Calculated properties

Compound  Symmetry  Case  Theory  Remark  Result
tetragonal (P42/nmc) ZrO2 with Ca on 3.12% of the cation sites and compensating vacancies on 1.56% of the O sites  -  clamped to the polar phase's (111) plane at +3% biaxial strain, in its own lowest orientation, one quasi-random Zr31CaO63 cell  DFT-LDA  the same calculation in r2SCAN+rVV10 missed its lab check; the tetragonal cell is distorted, and is tetragonal only on average  total energy relative to the ferroelectric orthorhombic (Pca2_1) film -8.1 meV per formula unit
AlN  P6₃mc, hexagonal  wurtzite structure, under a constant hydrostatic pressure of 8 GPa, in tension along [0001], other stresses relaxed, stress and strain counted from the hydrostatic state  r2SCAN meta-GGA  -  shortest interatomic distance d(Al–N) at the highest stress for pairs that were neighbours before straining 1.88 Å; d_max(Al–N) at peak stress over pairs that are neighbors at zero strain 2.18 Å
amorphous phase of In-Ga-Zn-O with 1:3:2 cation stoichiometry  -  Zn atom (bonded to 4 O; 3.93 Å from the defect) at an O vacancy holding one H (charge +1; as H on metal; the missing O was bonded to 3 Ga and 1 Zn; nearest metals Ga at 1.8 Å, Ga at 2.2 Å, Ga at 2.3 Å, Zn at 2.3 Å and Ga at 2.9 Å)  LAK on r2SCAN geometries  such values missed their lab check; a learned potential made the glass  ⁶⁷Zn quadrupolar coupling constant C_Q 24.8 MHz
Ru growth on Ru(0001) by thermal ALD with successive exposures to dicarbonyl(cyclopentadienyl)methylruthenium, O₂ and H₂  -  doses: 10 Pa for 2 s then 100 Pa for 10 s then 100 Pa for 10 s, with 5 s purges  a mean-field microkinetic model on RPBE//rev-vdW-DF2 (worse than guessing on published processes)  this model missed its lab check; the model has no sink for the precursor's carbon, so any that stays limits growth; no sign that the precursor is stable; near this end, etching may be this functional's error  maximum ALD window temperature in a 50–400 °C scan 350 °C
isolated neutral Ba–Os atom pair  -  lowest electronic state found, relative to the separate atoms  scalar-relativistic LDA  not checked against measurements  interatomic potential at 0.4 Å 8855.1 eV; interatomic potential at 0.45 Å 6154.5 eV; interatomic potential at 0.5 Å 4430.7 eV; interatomic potential at 0.6 Å 2445.1 eV; interatomic potential at 0.7 Å 1401.7 eV; interatomic potential at 0.8 Å 832.1 eV
isolated neutral Kr–Ba atom pair  -  lowest electronic state found, classical scattering by the repulsive part of the potential, by centre-of-mass energy  scalar-relativistic ωB97M-V  not checked against measurements  cross section for momentum transfer at an energy of 100 eV 6.07 Å²; cross section for momentum transfer at an energy of 300 eV 3.57 Å²; cross section for momentum transfer at an energy of 1000 eV 1.87 Å²; cross section for momentum transfer at an energy of 3000 eV 0.982 Å²
bare monoclinic HfO2(-111)  -  one impact of a neutral 35 eV Ar atom, incident along the normal, aimed at a point 0.1 Å from the highest Hf atom, on a line that passes 1.69 Å from O at the top and 0.10 Å from Hf 0.9 Å below the top, slab at 0 K, depths below the host's highest atom, negative above it  r2SCAN molecular dynamics  one trajectory, not a mean  distance from the impinging particle to its closest neighbor after 32.7 fs of simulation time 1.92 Å; distance from the impinging particle to its closest neighbor after 40.7 fs of simulation time 2.65 Å; distance from the impinging particle to its closest neighbor after 48.3 fs of simulation time 3.02 Å; distance from the impinging particle to its closest neighbor after 55.8 fs of simulation time 3.53 Å
Si-N bond-breaking reaction in wet etching of silicon nitride (modeled as a Si(OH)₃-N(SiH₃)₂ cluster) by aqueous HF₂⁻ with NH₄⁺  -  3 further explicit waters, etchant at 1 mol/L, its parts already together, associative path  ωB97M-V/SMD//B3LYP-D4  this method missed its lab check; ωB97M-V's Si-N barriers are far below those from measured etch rates  Gibbs free energy barrier at 25 °C (largest rise from the reactants or any preceding minimum) 62.6 kJ/mol; log10(k_Eyring/s⁻¹) per bond at 25 °C with 1 mol/L pre-associated etchant 1.8